Simulation summary

Task: estimate the HSE result for triclinic MgBeGe2P3Sb [P1].
Answer: electron band mass 0.24 m0

Task: estimate the HSE result for a two-dimensional crystal of hexagonal GeI2 (germanium diiodide) [P63mc] (4 layers).
Answer: electron band mass 0.22 m0

Task: estimate the HSE03 result for monoclinic InAl2As3 [Cc].
Answer: electron band mass 0.10 m0

Q: What does rMS-RPBEl give for CsGaO2 [C2/m]?
A: The electron band mass is 0.29 m0.

Q: What does r²SCAN+D3(BJ)-ATM give for monoclinic Sc2Se3 (scandium(III) selenide) [P21/m] (remark: doubtful)?
A: The electron band mass is 0.79 m0.

Task: estimate the GGA-PBEsol result for tetragonal CsRbOsO4 [I-4].
Answer: electron band mass 2.91 m0

Task: estimate the GGA-PBEsol result for monoclinic CsK2InF4 [Cm].
Answer: electron band mass 0.78 m0

Q: What does HSE06+D3 give for PtS2 [R-3m] (remark: doubtful)?
A: The electron band mass is 0.35 m0.

Q: What does rev-vdW-DF2 give for MoWS2Se2 [P2/m] (remark: doubtful)?
A: The electron band mass is 0.66 m0.

Q: What does r²SCAN+SOC give for orthorhombic SrSn2Se3 [Pmc21]?
A: The electron band mass is 0.19 m0.

Q: What does LDA give for cubic LiNbRhIn [F-43m] (remark: doubtful)?
A: The electron band mass is 0.29 m0.

Q: What does GGA-PBEsol give for Ga2AlIn3N6 [P1]?
A: The electron band mass is 0.09 m0.